DFT results

Cu4O(PO4)2 (space group Pnma, #62)
functional: r²SCAN
phonon free energy at 50 K: 81 meV atom⁻¹
phonon free energy at 100 K: 80 meV atom⁻¹
phonon free energy at 200 K: 71 meV atom⁻¹
phonon free energy at 298 K: 55 meV atom⁻¹
phonon free energy at 600 K: -27 meV atom⁻¹
phonon free energy at 1000 K: -187 meV atom⁻¹

Ba2VS3F2 (space group Pnma, #62)
functional: r²SCAN
root-mean-square displacement of barium atoms along a at 298 K: 0.095 Å
u_rms(Ba) along b at 298 K: 0.100 Å
root-mean-square displacement of barium along the c axis at 298 K: 0.100 Å
root-mean-square displacement of vanadium atoms along a at 298 K: 0.102 Å
u_rms(V) along b at 298 K: 0.089 Å
root-mean-square displacement of vanadium along the c axis at 298 K: 0.110 Å

K(NH3)2NH2 (space group C2221)
functional: r2SCAN+rVV10 and r2SCAN
remark: signs depend on the cell's orientation
piezoelectric stress constant (e14): -0.01 C/m²
piezoelectric stress constant (e25): -0.02 C/m²
piezoelectric stress constant (e36): -0.08 C/m²

CaCoOS (space group P63mc)
functional: r²SCAN
square root of the per-axis mean-square displacement (MSD) of Ca at 0 K: 0.051 Å
square root of the per-axis mean-square displacement (MSD) of Co at 0 K: 0.045 Å
square root of the per-axis mean-square displacement (MSD) of O at 0 K: 0.059 Å
square root of the per-axis mean-square displacement (MSD) of S at 0 K: 0.051 Å